a-InGaZnO4 at a low density of 4.75 g/cm³, O atom (bonded to 2 In and 1 Ga; to 2 In, 1 Ga and 1 Zn without the defect; 3.18 Å from the defect) at an O vacancy holding two H (charge 0; as two H on metals; the missing O was bonded to 1 In and 3 Zn; nearest metals Zn at 1.9 Å, In at 2.0 Å, Zn at 2.1 Å, Zn at 2.9 Å and Zn at 3.1 Å) by DFT (r2SCAN) (remark: not checked against measurements; a learned potential made the glass; with the core hole its sign may differ) → initial-state contribution to the O 1s binding energy shift from the average over O atoms in the defect-free film -0.16 eV, ΔEB(O 1s, initial state) with respect to the same site in the defect-free cell -0.29 eV
Ni2Si [Pnma], Ni on Si's site paired with one Si vacancy by DFT (r2SCAN) (remark: not checked against measurements; a lower path may exist; uses lower magnetic states in which it wasn't relaxed) → activation volume for migration along the a axis 5.0 Å³, Vineyard prefactor for migration along a 18 THz, imaginary mode frequency at the transition state (absolute value), hop along a 5.1 THz
Mn–Hg pair (neutral atoms, isolated), lowest-energy electronic solution found, vs. two non-interacting atoms by scalar-relativistic PBE0 (remark: not checked against measurements) → potential energy of interaction with the atoms 2.2 Å apart 1.611 eV, potential energy of interaction with the atoms 2.4 Å apart 0.681 eV, potential energy of interaction with the atoms 2.6 Å apart 0.240 eV, potential energy of interaction with the atoms 2.8 Å apart 0.038 eV
wet chemical oxidation of the Ge-Si bond in SiGe (cluster model GeH(SiH3)F-SiH3) by HO2⁻ in water, 3 additional explicit waters, etchant concentration 1 mol L⁻¹, via a stepwise oxidation mechanism, not the lowest route located by ωB97M-V/SMD//B3LYP-D4 (remark: this method missed its lab check; ωB97M-V's barriers for Ge and SiGe are far above those from measured etch rates) → Gibbs free energy barrier at 25 °C (largest rise from the reactants or any preceding minimum) 41.3 kJ/mol
Ta impurity at the Σ5 (210)[001] symmetric tilt grain boundary in face-centered cubic Rh, 1 solute atom per 0.81 nm² by DFT-PBEsol (remark: only its sign in r2SCAN was checked against measurements) → solute-induced change in the work of separation per solute atom in the Rice-Wang model, lowest-energy site on either fracture surface (negative = embrittling) -0.19 eV
monoclinic HfO2, space group P21/c, with Sn substituted on 12.5% of the cation sublattice, zero external stress, random alloy modelled by one Hf28Sn4O64 SQS by HSE06 on r2SCAN+rVV10 geometries (remark: not checked against measurements) → top of the occupied states relative to that of the polar Pca2_1 phase, anion-aligned 0.07 eV, conduction-band offset relative to the polar Pca21 phase (anion-aligned) -0.20 eV
fluorinated rutile SnO2(110), with 9.3 F per nm², reaction Sn* + F* + Si(CH3)3(OCH3)(g) → Sn(OCH3)* + SiF(CH3)3(g) at a top Sn atom (originally bonded to 5 O and 1 F), 1.29 nm² cell by r2SCAN+rVV10 (remark: not checked against measurements; a state may be metastable; sensitive to the slab's thickness) → reaction energy of the ligand's uptake -0.33 eV
free-standing (010) slab of monoclinic (P21/c) ZrO2 with 6 cation layers, biaxially strained by +1.5%, no adsorbates by r2SCAN+rVV10 (remark: not checked against measurements) → in-plane polar displacement of cations relative to anions at the film centre (magnitude) 0.078 Å, magnitude of the relative cation–anion displacement along the surface normal in the middle of the slab 0.000 Å
amorphous SiO2 with 4.1 OH per 100 Å² of surface, reaction C4H12NOSi* + H* → C4H13NOSi at a full inhibitor layer of bis(dimethylamino)dimethylsilane (bound by SiMe2(NMe2)2 + H* → SiC4H12N* + C2H7N; 2.1 per nm²), 1.45 nm² supercell by rev-vdW-DF2//r2SCAN+rVV10 (remark: r2SCAN+rVV10 missed its lab check on layers' densities and losses; one patch of a glass that a learned potential made; the slab has a lower form) → reaction energy including product desorption 2.14 eV
polar orthorhombic (Pca21) HfO2 with Al on 12.5% of the cation sites, Ce on 6.25% of the cation sites and compensating vacancies on 3.12% of the O sites, stress-free, one quasi-random Hf26Al4Ce2O62 cell, single domain, axis 1 the long one and 3 along the polarization as counted from fluorite by DFT-PBEsol (remark: not checked against measurements) → 33 component of the piezoelectric stress tensor e -2.34 C/m2, 31 component of the piezoelectric stress tensor e -1.33 C/m2, 32 component of the piezoelectric stress tensor e -1.66 C/m2, 15 component of the piezoelectric stress tensor e -0.04 C/m2, 24 component of the piezoelectric stress tensor e 0.69 C/m2
the reaction CH2CHCCH* → CH2CHCC* + H* on Si-terminated PtSi(011) (axes b < a < c) by harmonic transition-state theory on r2SCAN+rVV10//rev-vdW-DF2 (remark: the same calculation in rev-vdW-DF2 missed its lab check on barriers) → log10(k1/s⁻¹), forward step, T = 200 °C -7.6, log10(k1/s⁻¹), forward step, T = 300 °C -4.0, log10(k1/s⁻¹), forward step, T = 400 °C -1.4, log10 γ at 300 °C, γ = reaction probability per gas-surface collision 0.0
Si–N bond cleavage in Si(NH2)2F-NHSiH3 (silicon nitride cluster model) via acid hydrolysis with aqueous H3O⁺, no further explicit waters, etchant at 1 mol/L, associative path by r2SCAN-D4/SMD//B3LYP-D4 (remark: this method missed its lab check; probably overstates the barrier, as another protonated group would leave first; a lower path may exist; with so few waters the separated reactants lie too high, so the etchant seems too reactive; ωB97M-V's Si-N barriers are far below those from measured etch rates) → Gibbs free energy barrier at 25 °C (largest rise from the reactants or any preceding minimum) 120.8 kJ/mol, log10 k (Eyring, per bond, k in s⁻¹, 25 °C, 1 M etchant) -8.4
β-Si3N4, Mn replacing Si, lowest-energy configuration for each charge state by hybrid DFT (HSE06) (remark: the supercell may bias an open shell's anisotropy; not checked against measurements) → biaxial strain coefficient of the formation energy ((001) plane, tensile strain positive) in charge state -2, Fermi energy at the valence-band maximum -257 meV/%, strain sensitivity of the defect formation energy under [100] uniaxial tensile stress, signed minimum over orientations (q = -2, Fermi level at VBM) -112 meV/%, maximum strain derivative of the defect formation energy over orientations, uniaxial tension along [100], charge state -2, Fermi level at the VBM -27 meV/%
gaseous TaOI, name: iodooxotantalum by ωB97X-D3(BJ) (remark: a ground state's spin is unsure) → harmonic vibrational frequency of mode 1 of 3 (ascending order) 133 cm^-1, harmonic vibrational frequency of mode 2 of 3 (ascending order) 224 cm^-1, harmonic vibrational frequency of mode 3 of 3 (ascending order) 1033 cm^-1
adlayer of dmap on Al-terminated θ-CuAl2(001), 1.83 nm² cell, dmap: 1-dimethylamino-2-propoxide by rev-vdW-DF2 (remark: not checked against measurements; the surface itself rearranges; may be far too high, as forms that rebuild the surface were set aside) → average formation energy per adsorbate at a coverage of 4.4 nm⁻², relative to gas-phase CH4, H2O, NH3 and H2 3.20 eV
loss of one O atom from adsorbed MoO3 to the Mo(111) surface, leaving MoO2* and O* by harmonic transition-state theory on r2SCAN+rVV10//rev-vdW-DF2 (remark: the same calculation in rev-vdW-DF2 missed its lab check on barriers) → log10(k1/s⁻¹), forward step, T = 200 °C 5.2, log10(k1/s⁻¹), forward step, T = 300 °C 6.6, log10(k1/s⁻¹), forward step, T = 400 °C 7.5, log10 of the site-normalized backward rate constant in s⁻¹ at unit coverages, 300 °C 8.1, log10 γ at 300 °C, γ = reaction probability per gas-surface collision 0.0
Al7InN8 [No. 8], Be replacing Al, ordered alloy, Wyckoff 4b, NN: 4 N, d_avg = 1.89 Å, Δμ(Be) = -1.89 eV, Δμ(Al) = -3.06 eV vs. elements by r2SCAN with HSE06 band edges (remark: not checked against measurements) → formation energy (charge +1, Fermi level at VBM) 2.31 eV, formation energy (charge -1, Fermi level at VBM) 3.31 eV, formation energy ΔEf with the Fermi level at the center of the bandgap 1.04 eV
reaction Ni(PF3)4* → Ni(PF3)3* + PF3* on Al/Ni-terminated NiAl(110) precovered with 4.9 Al(CH3) per nm², surface cell area 1.64 nm² by harmonic transition-state theory on optB88-vdW//rev-vdW-DF2 (remark: the same calculation in rev-vdW-DF2 missed its lab check on clean surfaces' barriers; any barrier to entering the layer is left out; only an estimate, as no saddle converged) → log10(reaction probability per collision from the gas) at 300 °C, site blocking by the layer ignored -4.1
Ti in place of one Al atom 4.7 Å below the Al(111) surface by BEEF-vdW on rescaled rev-vdW-DF2 geometries (remark: the same calculation in rev-vdW-DF2 missed its lab check on pure metals) → Ti_Al defect formation energy with chemical potentials from solid Ti and solid Al -1.26 eV
AlMo3 [No. 223], migration of a lattice Mo atom into a neighboring V_Mo site, hop length 3.03 Å, hop vector (-0.25, 0.5, -0.25) in units of the lattice vectors a, b, c by DFT (r2SCAN) (remark: not checked against measurements) → migration energy Em 3.50 eV
gaseous RuH2(CO)3, name: tricarbonyldihydridoruthenium by ωB97X-D3(BJ) → zero-point energy EZP 1.114 eV
amorphous oxide with a metal composition of In:Ga:Zn = 10:1:1, O atom (bonded to 2 In and 2 Ga; 3.06 Å from the defect) at interstitial H (charge -1; as a hydroxyl; nearest metals In at 2.6 Å, Ga at 2.6 Å, Ga at 2.8 Å, In at 2.8 Å and In at 3.1 Å) by HSE06 on r2SCAN geometries (remark: such values missed their lab check; a learned potential made the glass; it may ionize in a larger cell; metals trap two of the electrons, and in HSE06 such forms are almost never as stable as charge +1; includes a lasting rearrangement of the glass) → ¹⁷O NMR quadrupolar coupling parameter C_Q -2.22 MHz
L21 InPd2Sc, r²SCAN geometry by HSE06 + Boltzmann transport with a constant relaxation time (remark: the same calculation in r2SCAN missed its lab check on Hall coefficients for a constant mean free path; the lattice has imaginary phonons at 295 K in one or more functionals) → ordinary Hall coefficient for ωcτ ≪ 1 at 295 K (RH < 0 for electrons) 0.245 ×10⁻¹⁰ m³/C
reactant complex of the gas-phase protolysis Ir(Me-amd)(CO)2 + N2H4 → Ir(NH2NH)(CO)2 + HMe-amd, singlet; HMe-amd: N,N'-dimethylacetamidine, Me-amd: N,N'-dimethylacetamidinate by PW6B95-D3(BJ)//ωB97X-D3(BJ) (remark: not checked against measurements) → enthalpy relative to the separated reactants at 298 K -24.1 kJ/mol
wet-chemical oxidation of silicon by an aqueous NH3/H2O2 mixture as modeled at the Si-Si bond of the SiH2(SiH3)-SiH3 cluster, stepwise oxidation mechanism, with 3 additional explicit waters, etchant as a preformed complex at 1 M by ωB97M-V/SMD//B3LYP-D4 (remark: this method missed its lab check; the change with temperature is unreliable) → Gibbs free energy barrier at 80 °C (largest rise from the reactants or any preceding minimum) 95.9 kJ/mol, log10(k_Eyring/s⁻¹) per bond at 80 °C with 1 mol/L pre-associated etchant -1.3
H-terminated Si(001)-(2×1) with nonrebonded SB steps, reaction Cl(g) + H* → HCl(g) (abstraction by a radical) at a surface Si atom at a step's edge, 4.73 nm² surface cell by transition-state theory on HSE06-D3(BJ)//r2SCAN+rVV10 (remark: r2SCAN+rVV10 missed its lab check on barriers; a barrierless path may exist; an electron probably moves on adsorption; other bonds change too; the surface has already gained unpaired spins) → lg(k/s⁻¹), adsorbed state → TS, at 400 °C 6.0, lg(k/s⁻¹), adsorbed state → TS, at 600 °C 7.9, lg(k/s⁻¹), adsorbed state → TS, at 800 °C 9.1, lg(k/s⁻¹), adsorbed state → TS, at 1000 °C 9.9
amorphous HfO2 with 6.7 OH per nm², reaction [C4H9S]* + HfI4 → I* + [C4H9S]HfI3 at a full inhibitor layer of butanethiol (bound by BuSH + OH* → C4H9S* + H2O; 3.3 per nm²), less one molecule per cell,, 1.19 nm² cell by ωB97M-V//r2SCAN+rVV10 (remark: not checked against measurements; one patch of a glass that a learned potential made) → overall reaction energy, separated reactants to separated products 0.17 eV
gas-phase ion-pair formation e⁻ + Hacac → CH3C(O)CHC(CH2)OH⁺ (rearranged) + H⁻ + e⁻, parent molecule: acetylacetone (enol) by r2SCAN-D4//ωB97X-D3(BJ) (remark: not checked against measurements) → thermodynamic energy threshold E_thr at 0 K 11.55 eV
Sn_6/hydroxylated α-Al2O3(0001) with 15.3 μ-OH per nm², most stable cluster geometry obtained, surface reaction not included by DFT-PBEsol (remark: the same calculation in r2SCAN+rVV10 missed its lab check) → cluster binding energy per atom vs. separated adatoms on the surface (positive = bound) 1.76 eV, energy required to break up into separate 4- and 2-atom clusters on the surface 2.53 eV, energy required to break up into separate 3- and 3-atom clusters on the surface 4.18 eV
beta-Ga2O3, W replacing Ga, q = +2, S = 1/2, 6-fold coordinated Ga site with a mean O–Ga distance of 2.00 Å, approximate Cs symmetry by DD-PBE0 on HSE06 geometries → total net spin on gallium atoms 0.05 electrons, total net spin on oxygen atoms 0.19 electrons, total net spin on tungsten atoms 0.76 electrons
amorphous oxide with a metal composition of In:Ga:Zn = 5:1:6, In atom (bonded to 5 O; 3.33 Å from the defect) at an O vacancy holding two H (charge 0; as two H on metals; the missing O was bonded to 1 In and 3 Zn; nearest metals Zn at 1.9 Å, Zn at 1.9 Å, In at 2.1 Å, Zn at 2.2 Å and In at 3.6 Å) by DFT (r2SCAN) (remark: not checked against measurements; a learned potential made the glass; with the core hole its sign may differ) → initial-state contribution to the In 1s binding energy shift from the average over In atoms in the defect-free film 0.09 eV, ΔEB(In 1s, initial state) with respect to the same site in the defect-free cell 0.10 eV
phosphosilicate glass with one P to eight Si (modelled as Si32P4O74), reaction Si-O + HF → Si-F + H-O of one molecule with one Si-O bond, at one 1.63 Å bond picked for a low transition state, with the attacked Si bonded to 4 O, and the leaving O to 2 Si at an angle of 127° to the bond by PBE0-D3(BJ) on r2SCAN+rVV10 geometries (remark: the same calculation in r2SCAN+rVV10 missed its lab check on reaction energies; the glass is a bond-switching model) → ΔrE relative to the infinitely separated molecule and glass, negative if exoergic -0.38 eV